Calculated properties

Compound & Space group & System & Method & Remark & Result \\
\hline
YZr2N3 & I4/mmm & dilute Cu solute & r²SCAN & - & copper heat of solution 1.61 eV; enthalpy of solution of Cu at saturation 1.61 eV; relaxation volume of the Cu solute 0.2 Å³; enthalpy of solution at saturation relative to that from the pure element 0.00 eV \\
Ru2Pt & R-3m & - & r²SCAN & - & modulus of elasticity in shear 132 GPa; modulus of elasticity in tension 346 GPa \\
Sr3LaZnRuO8 & Amm2, orthorhombic & - & r2SCAN+rVV10 & - & density 6.02 g/cm3; E_compound − E_competing phases -15 meV atom⁻¹; atomisation energy per atom 5.56 eV atom⁻¹ \\
CaSnGeO5 & C2/c & (100) surface & r²SCAN & - & γ_surf 0.86 J/m^2 \\
thortveitite-type indium disilicate & - & - & a search for hops corrected in HSE06 (with a learned potential, which alone relaxed some or all structures) & - & copper interstitial migration energy along the most favorable pathway (HSE06) 0.723 eV \\
Ti2TaC3 & Immm & - & r²SCAN & - & magnetic moment per atom 0.00 μB per atom \\
InAl2N3 & Cmc21, orthorhombic & - & HSE06 & - & calculated minimum vertical gap between the valence and conduction bands 3.55 eV; calculated band gap with SOC 3.55 eV; density 4.94 g/cm3; E_compound − E_competing phases 34 meV atom⁻¹ \\
Ti4MoC5 & P63/mmc & (10-13) surface & r²SCAN & perhaps lowered by a distortion & γ_surf 3.11 J/m^2 \\
Zr3NbSe8 & R-3m, rhombohedral & - & r²SCAN & - & average volume per atom 26.6 Å³ per atom \\
Ba7Al16SnO32 & P3, trigonal & - & r2SCAN0 & - & calculated minimum vertical gap between the valence and conduction bands 6.25 eV; density 4.10 g/cm3; E_compound − E_competing phases 25 meV atom⁻¹ \\
TcCo2Ga8 & Cmmm, orthorhombic & - & r²SCAN & - & bulk modulus B 111 GPa \\
Ba24GeNb15O64 & R3m, rhombohedral & - & r²SCAN & - & density 5.32 g/cm3; E_compound − E_competing phases 41 meV atom⁻¹; atomisation energy per atom 6.29 eV atom⁻¹; density of states at the Fermi level 0.11 per eV per atom \\